Calculated properties

* Mg3Zn5Se4Te4 (space group Pm), substitutional bromine impurity at the tellurium site (site 3 of 4), 1 out of 8: DFT (PBEsol) ΔE_sub 0.5 eV
* La3SnO (space group R-3m), substitutional nitrogen impurity at the oxygen site, 1 out of 7: HSE06 hybrid DFT ΔE_sub 2.4 eV
* Sr2Ir4SnSb3 (space group C222), substitutional germanium impurity at the antimony site (5-fold site), 1 out of 9: r2SCAN meta-GGA ΔE_sub -0.1 eV
* Heusler MnCo2Ge, substitutional copper impurity at the germanium site, 1 out of 8: SevenNet-0 (machine-learned potential) ΔE_sub 1.4 eV
* BaSi6 (space group Cmcm), substitutional indium impurity at the silicon site (site 2 of 3), 1 out of 36: DFT (PBEsol) ΔE_sub 0.4 eV
* La2Pd3Si3 (space group Pmmn), substitutional platinum impurity at the palladium site (site 1 of 3), 1 out of 12: r2SCAN meta-GGA ΔE_sub -0.4 eV
* Heusler Co2MnGa (space group Fm-3m), substitutional niobium impurity at the gallium site, 1 out of 8: MACE-MPA-0 (machine-learned potential) ΔE_sub 0.7 eV
* Y3Ag3Ga8 (space group C2/m), substitutional lutetium impurity at the yttrium site (17-fold site), 1 out of 6: PET-MAD-S 1.6 (machine-learned potential) ΔE_sub 0.4 eV
* La4AuBr5 (space group C2/m), substitutional tellurium impurity at the bromine site (site 2 of 3), 1 out of 15: DFT (PBEsol) (remark: doubtful: it relaxed to a cell whose proportions differ from the given one's by over 8%) ΔE_sub 1.1 eV
* La2Sc4Ge3O2 (space group I4/mmm), substitutional selenium impurity at the oxygen site, 1 out of 6: BEEF-vdW (remark: doubtful: it includes the strain energy of another functional's geometry) ΔE_sub 4.9 eV
* Na2Ga2GeSe6 (space group Fdd2), substitutional aluminum impurity at the germanium site, 1 out of 4: PET-OMat-S (machine-learned potential) ΔE_sub -1.0 eV
* HfCuSn (space group P4/nmm), substitutional titanium impurity at the hafnium site, 1 out of 8: r2SCAN meta-GGA (remark: doubtful: it includes the strain energy of another functional's geometry) ΔE_sub 0.3 eV
* CsTi5Se8 (space group C2/m), As substituting for Se (site 3 of 4), 1 in 16: r2SCAN meta-GGA ΔE_sub 1.3 eV
* B20 NiSi (space group P213), C substituting for Si, 1 in 16: HSE06 hybrid DFT ΔE_sub 3.9 eV
* VNi2Ga (space group I4/mmm), substitutional tungsten impurity at the vanadium site, 1 out of 8: DFT (PBEsol) ΔE_sub 1.0 eV
* A15 Nb3Au, substitutional lithium impurity at the niobium site, 1 out of 24: HSE06 hybrid DFT ΔE_sub 0.4 eV
* TiGeO4 (space group Pmmm), substitutional gallium impurity at the titanium site (site 1 of 2), 1 out of 8: r2SCAN meta-GGA ΔE_sub 5.8 eV
* Pd2Ni2GeSi (space group P4mm), substitutional iron impurity at the nickel site, 1 out of 8: r2SCAN+rVV10 ΔE_sub 1.3 eV
* K2Zn3O4 (space group C2/c), S substituting for O (site 1 of 2), 1 in 16: DFT-LDA (remark: doubtful: it includes the strain energy of another functional's geometry) ΔE_sub 1.9 eV
* ZrCuSiAs-type LaZnAsO (space group P4/nmm), substitutional mercury impurity at the zinc site, 1 out of 8: SCAN+rVV10 (remark: doubtful: it includes the strain energy of another functional's geometry) ΔE_sub 0.9 eV
* cubic Laves phase YCo2, substitutional tantalum impurity at the yttrium site, 1 out of 8: DFT (PBEsol) ΔE_sub 0.4 eV
* Cs4AuHCl2 (space group P2/m), Te substituting for Cl (site 1 of 2), 1 in 8: SevenNet-l3i5+D3(BJ) (machine-learned potential) ΔE_sub 2.7 eV
* Zr6PdSn2 (space group P31m), substitutional bismuth impurity at the tin site, 1 out of 6: mBEEF (remark: doubtful: it includes the strain energy of another functional's geometry) ΔE_sub 0.2 eV
* In7AlAs5Sb3 (space group Pm), substitutional phosphorus impurity at the antimony site (site 1 of 3), 1 out of 6: DFT (PBEsol) ΔE_sub -0.2 eV